DFT results

GaGe₂RhRu in Pcca, No. 54 was studied in r2SCAN, where its density equals 9.12 g/cm³, its energy above competing phases equals 13 meV/atom and its cohesive energy equals 4.91 eV/atom. Within r²SCAN+D4, tetragonal AgI in P4/nmm, No. 129 is found to have an exfoliation energy of 12.6 meV/Å². AsCaLi in Pnma, No. 62 was studied in PBE, where its volume equals 21 Å³/atom. Within r²SCAN+U, NiFeO(PO4) in C2/c is found to have a magnetic moment of 0.0 μB/atom.